{"formula": "indium monoxide", "sg": "I4/mmm", "case": "(101) surface, terminated by O over In", "xc": "DFT (r2SCAN)", "scalar surface stress ½ Tr f (positive if tensile) [N/m]": 0.8}
{"formula": "Ca3(PO4)2", "sg": "R-3m", "case": "(01-12) surface, ending in O over Ca, O and P", "xc": "DFT (r2SCAN)", "calculated surface electronic gap [eV]": 5.04}
{"formula": "2H-WSe2", "sg": "P63/mmc", "case": "interstitial C", "xc": "r²SCAN+rVV10 with HSE06 band edges", "N_unpaired (q = 0)": 0.00, "N_unpaired (q = -1)": 1, "N_unpaired (q = -2)": 0.00}
{"formula": "α-BeI2", "sg": "Ibam", "case": "O on I's site", "xc": "DD-RSH-CAM", "remark": "further charges may be stable", "acceptor ionization energy (0/−1) [eV]": 1.83, "trap depth E_c − E_t (0/−1) [eV]": 4.06}